Computed values

a-InGaZnO (In:Ga:Zn = 10:1:1), H atom (of a hydroxyl; nearest O at 0.984 and 1.75 Å; its O has In at 2.07 Å (which has 6 O), In at 2.26 Å (6 O)) at interstitial H (charge +1; as a hydroxyl; nearest metals Ga at 2.4 Å, In at 2.6 Å, In at 2.9 Å, In at 3.1 Å and In at 3.3 Å) / LAK on r²SCAN geometries (remark: such values missed their lab check, which had only other elements; a learned potential made the glass; includes a lasting rearrangement of the glass) / ²H quadrupolar coupling constant (C_Q): 0.232 MHz / EFG asymmetry parameter η: 0.10
a-InGaZnO (In:Ga:Zn = 1:3:6), H atom (neighbours Ga at 1.60 Å (which has 3 O), Zn at 1.96 Å (4 O), Zn at 2.06 Å (4 O); nearest O at 2.53 and 2.63 Å) at interstitial H (charge -1; as H on metal; nearest metals Ga at 1.6 Å, Zn at 2.0 Å, Zn at 2.1 Å, Zn at 3.2 Å and Zn at 3.3 Å) / r²SCAN (remark: such values missed their lab check, which had only other elements; a learned potential made the glass; usually not the lowest form at this charge) / ²H quadrupolar coupling constant (C_Q): 0.074 MHz / EFG asymmetry parameter η: 0.31
low-density a-InGaZnO₄ model with ρ = 4.75 g·cm⁻³, H atom (neighbours Ga at 1.53 Å (which has 3 O); nearest O at 2.40 and 2.64 Å) at interstitial H (charge -1; as H on metal; nearest metals Ga at 1.5 Å, In at 3.0 Å, Ga at 3.2 Å, Ga at 3.4 Å and Ga at 3.5 Å) / LAK on r²SCAN geometries (remark: such values missed their lab check, which had only other elements; a learned potential made the glass; usually not the lowest form at this charge) / ²H quadrupolar coupling constant (C_Q): 0.081 MHz / EFG asymmetry parameter η: 0.04
a-In-Zn-O (cation ratio In:Zn = 1:3), H atom (of a hydroxyl; nearest O at 0.968 and 2.22 Å; its O has Zn at 2.05 Å (which has 4 O), Zn at 2.09 Å (4 O), Zn at 2.13 Å (5 O)) at interstitial H (charge +1; as a hydroxyl; nearest metals Zn at 2.3 Å, Zn at 2.4 Å, Zn at 2.5 Å, Zn at 2.6 Å and Zn at 2.7 Å) / LAK on r²SCAN geometries (remark: such values missed their lab check, which had only other elements; a learned potential made the glass) / ²H quadrupolar coupling constant (C_Q): 0.296 MHz / EFG asymmetry parameter η: 0.01